Computed values

| compound | symmetry | system | functional | remark | result | expt. |
|---|---|---|---|---|---|---|
| ThCrAsO | P4/nmm | - | hybrid DFT (HSE06) | - | HSE06 band gap 0.00 eV | - |
| GdScCl6 | R-3 | - | DFT (r2SCAN) | - | formation energy from the elements -2.5 eV atom⁻¹ | - |
| ZrTi2Si6 | Cmcm | compare: mixture | RPBE against the same mixture | - | energy above the competing-phase mixture (RPBE) 12 meV/atom | - |
| LiScTe2 | P-3m1 | - | hybrid DFT (HSE06) | - | calculated band-gap energy 1.2 eV | - |
| Y(OH)3 | Pmn21 | - | r²SCAN+rVV10 | - | formation energy from the elements -2.1 eV atom⁻¹ | Y(OH)3 (P63/m): formation enthalpy = -1435 kJ/mol (298 K) |
| Zn4N2ICl | P21 | - | DFT (PBE) | - | magnetization M 0.0 μ_B/atom | - |
| ZrFe2Co3 | P6/mmm | - | DFT (r2SCAN) | - | formation energy from the elements -0.1 eV atom⁻¹ | - |
| double perovskite La2CoFeO6 | R-3 | - | r²SCAN+rVV10 | - | largest local moment 3.75 μ_B; saturation magnetic polarisation J_s 0.51 T; lowest energy among non-FM spin configurations, referenced to FM 5 meV per magnetic atom | - |
| ErMnC2 | Amm2 | - | DFT (r2SCAN) | 4f moments left out | magnetization M 0.6 μ_B/atom | - |
| N3S3Cl3 | P21/m | - | r²SCAN+D4 | - | magnetization M 0.0 μ_B/atom | - |
| YBO3 | Pnma | - | DFT (r2SCAN) | - | calculated density 4.59 g/cm^3; energy above the convex hull of competing phases 60 meV/atom; cohesive energy of the solid 7.08 eV atom⁻¹ | - |
| SrMnCl6 | R3 | - | r²SCAN+U | - | largest local moment 3.17 μ_B; saturation magnetic polarisation J_s 0.17 T; lowest energy among non-FM spin configurations, referenced to FM 0.7 meV per magnetic atom | - |
| CsVSe2 | P-1 | - | hybrid DFT (HSE06) | - | calculated band-gap energy 1.8 eV | - |
| Ac2Cu2O5 | Cmcm | - | r²SCAN linear response, Monte Carlo | - | AFM transition temperature T_N from linear-response J_ij 315 K | - |
| Mg3Ni4O8 | R-3m | - | DFT (r2SCAN) | - | energy above the convex hull of competing phases 7 meV/atom | - |
| SrMn2OF4 | I41/a | - | r²SCAN+U | - | calculated smallest valence-to-conduction band separation at the same k-point 2.39 eV | - |
| KPt4BAs2 | P4/mmm | non-spin-polarized | DFT (r2SCAN) | - | calculated density 10.84 g/cm^3; cohesive energy of the solid 4.81 eV atom⁻¹; electronic density of states at the Fermi level N(E_F) 0.235 per eV per atom | - |
| Ti4MoAl4 | P2/m | - | DFT (r2SCAN) | - | magnetization M 0.0 μ_B/atom | - |
| CoO2 | Pna21 | - | r²SCAN+U | - | calculated density 2.71 g/cm^3; energy above the convex hull of competing phases 381 meV/atom | - |
| Mg5Cr2O7 | P3m1 | - | r²SCAN+U | - | atomic volume 10 Å3/atom | - |
| YNi2Ge | P63/mmc | - | DFT (r2SCAN) | - | calculated density 7.15 g/cm^3; energy above the convex hull of competing phases 54 meV/atom; cohesive energy of the solid 4.93 eV atom⁻¹; electronic density of states at the Fermi level N(E_F) 0.59 per eV per atom | - |
| YAgMnBr6 | Pnn2 | - | r²SCAN+U+rVV10 | - | calculated density 4.72 g/cm^3; energy above the convex hull of competing phases 32 meV/atom | - |
| PdAsSe | P213 | - | DFT (r2SCAN) | - | formation energy from the elements -0.4 eV atom⁻¹ | - |
| RbAuSe2 | Immm | - | r²SCAN+rVV10 | - | calculated density 6.40 g/cm^3; cohesive energy of the solid 3.13 eV atom⁻¹ | - |
| Li3GaO3 | Pm-3m | - | r²SCAN+rVV10 | - | atomic volume 9 Å3/atom | - |
| Mg3GeSe4 | I4/mmm | - | DD-RSH-CAM with spin-orbit coupling | - | calculated band-gap energy 0.7 eV | - |
| KBi | P21/c | - | r²SCAN+rVV10 | - | shear modulus G 5.9 GPa; Young's modulus E 15.8 GPa | - |
| MnCoNiSb | F-43m | - | DFT (r2SCAN) | - | largest local moment 3.83 μ_B; saturation magnetic polarisation J_s 1.27 T; magnitude of the spin polarization at the Fermi level 52 %; lowest energy among non-FM spin configurations, referenced to FM 30 meV per magnetic atom | - |
| Hf9Ir3AlSi | P63/mmc | - | DFT (r2SCAN) | - | calculated density 14.00 g/cm^3; energy above the convex hull of competing phases 113 meV/atom; cohesive energy of the solid 6.85 eV atom⁻¹; electronic density of states at the Fermi level N(E_F) 0.71 per eV per atom | - |
| SrPtTe | F-43m | - | DFT (PBE) | - | calculated band-gap energy 0.0 eV | - |
| CuNb2S4 | R3m | - | DFT (r2SCAN) | - | formation energy from the elements -1.1 eV atom⁻¹ | - |
| BaHfN2 | P4/nmm | - | DFT (PBE) | - | atomic volume 18 Å3/atom | - |